Simulation summary

## O7 Pb2 Rb2 Ti2 (space group P-3m1, no. 164)
r²SCAN shifted to the HSE06 gap results
refractive index at long wavelengths: 1.92
electronic permittivity: 3.68
refractive index at 589 nm: 1.98
birefringence at long wavelengths: 0.085
birefringence at 589 nm: 0.101
Abbe number: 22

## Co8 Mn1 Sc3 (space group R3m, no. 160)
DFT-r2SCAN results
states at the Fermi level: 1.06 per eV per atom

## BaRh2GaGe (space group I4mm)
DFT-r2SCAN results
absorption of a small sphere in water (400 to 700 nm): 18 μm²/μm³
absorption of a small sphere in water (700 to 1350 nm): 6.9 μm²/μm³

## Br6 Cs1 Np1 Rb1 (space group P-31c, no. 163)
r²SCAN+rVV10 results
energy above hull: 74 meV/atom
cohesive energy: 3.55 eV/atom
density: 4.17 g/cm³
formation energy with spin-orbit coupling: -1.828 eV/atom

## F6 Mg1 Mn1 Zn1 (space group P-31c, no. 163)
r²SCAN+U results
elastic constant (C11): 160 GPa
elastic constant (C12): 82.0 GPa
elastic constant (C13): 75.6 GPa
elastic constant (C33): 108 GPa
elastic constant (C44): 49.7 GPa
elastic constant (C15): 5.9 GPa

## Ca5 Co2 O12 Sc2 (space group C2, no. 5)
r²SCAN+U results
bulk modulus: 116 GPa

## NaTl2PaTe4 (space group P2/m)
r²SCAN+rVV10 results
electrons per atom (filled shells, Te 5s): 1.7
band centre from the valence band top (filled shells, Te 5s): -10.54 eV
electrons per atom (filled shells, Te 5p): 4.4
band centre from the valence band top (filled shells, Te 5p): -2.01 eV

## Ir1 Ni1 Si2 Sr1 (space group I-4m2, no. 119)
DFT-r2SCAN results
states at the Fermi level per eV per atom of its element (Sr 4d): 0.38
states at the Fermi level per eV per atom of its element (Ni 3d): 0.60
states at the Fermi level per eV per atom of its element (Ir 5d): 0.49
states at the Fermi level per eV per atom of its element (Si 3p): 0.31

## C1 Cr2 Ge2 Sc2 (space group I4/mmm, no. 139)
DFT-r2SCAN results
magnetic moment: 0.00 μB/atom

## Mg(BC₄N₄)₂·2H₂O (space group I-42d, no. 122)
r²SCAN+rVV10 results
theoretical least direct gap: 5.82 eV

## Cu1 S2 Ti1 (space group R3m, no. 160)
DFT-r2SCAN results
quadrupole coupling size (Ti): 13.5 MHz
highest NQR line (Ti): 2.88 MHz

## Np2 Rb3 S6 Zr1 (space group C2/m, no. 12)
r²SCAN+rVV10 results
formation energy: -1.84 eV/atom